orthorhombic intermetallic NaHg (space group No. 65); r2SCAN; transparency bandwidth above the lowest plasmon energy: 0.13 eV; width of the photon-energy range with indefinite permittivity: 0.27 eV; chroma C*: 28; CIE 1976 lightness (L*): 79; a*: 26; CIE b*: 10
hexagonal sodium antimonide Na₂Sb (space group No. 189); r2SCAN; transparency bandwidth above the lowest plasmon energy: 0.34 eV; width of the photon-energy range with indefinite permittivity: 2.15 eV; chroma C*: 25; CIE 1976 lightness (L*): 75; a*: -9; CIE b*: 24
trigonal lithium magnesium hafnium nitride Li₂Mg₄Hf₉N₁₄ (space group No. 164); r2SCAN+rVV10; transparency bandwidth above the lowest plasmon energy: 0.00 eV; width of the photon-energy range with indefinite permittivity: 0.03 eV; chroma C*: 37; CIE 1976 lightness (L*): 75; a*: -5; CIE b*: 36
LiSrBiTe (space group P4/nmm); r2SCAN+rVV10; transparency bandwidth above the lowest plasmon energy: 0.21 eV; width of the photon-energy range with indefinite permittivity: 1.75 eV; chroma C*: 33; CIE 1976 lightness (L*): 58; a*: 30; CIE b*: 12
cubic intermetallic ZrHg₃ (space group No. 221); r2SCAN; transparency bandwidth above the lowest plasmon energy: 1.34 eV; width of the photon-energy range with indefinite permittivity: 0.00 eV; chroma C*: 6; CIE 1976 lightness (L*): 81; a*: -4; CIE b*: 5
KYI3 (space group P63/m); r2SCAN+rVV10; transparency bandwidth above the lowest plasmon energy: 2.97 eV; width of the photon-energy range with indefinite permittivity: 1.28 eV; chroma C*: 2; CIE 1976 lightness (L*): 37; a*: 1; CIE b*: -2
tetragonal CsBrF (space group No. 123); r2SCAN; transparency bandwidth above the lowest plasmon energy: 4.43 eV; width of the photon-energy range with indefinite permittivity: 3.30 eV; chroma C*: 1; CIE 1976 lightness (L*): 66; a*: 0.00; CIE b*: 1
monoclinic mercury tantalum chloride Hg₄TaCl₆ (space group No. 12); r2SCAN+rVV10; transparency bandwidth above the lowest plasmon energy: 0.00 eV; width of the photon-energy range with indefinite permittivity: 2.05 eV; chroma C*: 36; CIE 1976 lightness (L*): 72; a*: 2; CIE b*: 36
monoclinic potassium hafnium selenide K₂Hf₃Se₆ (space group No. 12); r2SCAN+rVV10; transparency bandwidth above the lowest plasmon energy: 0.71 eV; width of the photon-energy range with indefinite permittivity: 1.06 eV; chroma C*: 14; CIE 1976 lightness (L*): 57; a*: -10; CIE b*: -10
trigonal cesium magnesium carbide Cs₄MgC₁₆ (space group No. 164); r2SCAN; transparency bandwidth above the lowest plasmon energy: 0.00 eV; width of the photon-energy range with indefinite permittivity: 0.00 eV; chroma C*: 6; CIE 1976 lightness (L*): 54; a*: 5; CIE b*: -4
hexagonal ordered Ba₀.₅Sr₀.₅Si₂ (space group No. 191); r2SCAN; transparency bandwidth above the lowest plasmon energy: 0.00 eV; width of the photon-energy range with indefinite permittivity: 0.20 eV; chroma C*: 25; CIE 1976 lightness (L*): 73; a*: 12; CIE b*: 22
cubic potassium barium niobium oxide KBaNb₂O₆ (space group No. 225); r2SCAN; transparency bandwidth above the lowest plasmon energy: 2.25 eV; width of the photon-energy range with indefinite permittivity: 0.00 eV; chroma C*: 24; CIE 1976 lightness (L*): 21; a*: -3; CIE b*: -24
LiSb2 (space group P4/mbm); r2SCAN; transparency bandwidth above the lowest plasmon energy: 0.00 eV; width of the photon-energy range with indefinite permittivity: 0.00 eV; chroma C*: 3; CIE 1976 lightness (L*): 88; a*: -1; CIE b*: -3
orthorhombic MoBr₂F₂ (space group No. 65); r2SCAN; transparency bandwidth above the lowest plasmon energy: 1.49 eV; width of the photon-energy range with indefinite permittivity: 0.60 eV; chroma C*: 8; CIE 1976 lightness (L*): 46; a*: -1; CIE b*: -8
hexagonal cesium mercury carbide Cs₆HgC₄₈ (space group No. 191); r2SCAN; transparency bandwidth above the lowest plasmon energy: 0.72 eV; width of the photon-energy range with indefinite permittivity: 1.06 eV; chroma C*: 63; CIE 1976 lightness (L*): 60; a*: 29; CIE b*: 56
covellite copper(II) sulphide; r2SCAN+rVV10; transparency bandwidth above the lowest plasmon energy: 0.55 eV; width of the photon-energy range with indefinite permittivity: 0.97 eV; chroma C*: 18; CIE 1976 lightness (L*): 50; a*: -5; CIE b*: -17